HSE06@PBE predicts that Li7NaO4 (No. 215) has a calculated smallest direct gap of 6.051 eV.
r2SCAN+rVV10 predicts that AgPt2IrMo4 (No. 25) (under biaxial strain of +1.5% in the (001) plane) has a near-Fermi-level density of states (DOS, window half-width ≈ 0.2 eV) of 0.661 states/eV per atom, a strain energy of 11.43 meV/atom and a direction-averaged in-plane stress σ_ip (positive for tension) of 7.889 GPa.